First-principles data

r2SCAN predicts that BaRhOF4 (space group Pbcm) has a DOS at the Fermi level of 0.11 per eV per atom.
r2SCAN gives HfCoB₃ (space group No. 63) a DOS at the Fermi level of 0.14 per eV per atom.
r2SCAN predicts that Ac₄Rh₃ (space group No. 12) has a DOS at the Fermi level of 0.59 per eV per atom.
r²SCAN+rVV10 predicts that RbKHg2As2 (space group P-3m1) has a DOS at the Fermi level of 0.034 per eV per atom.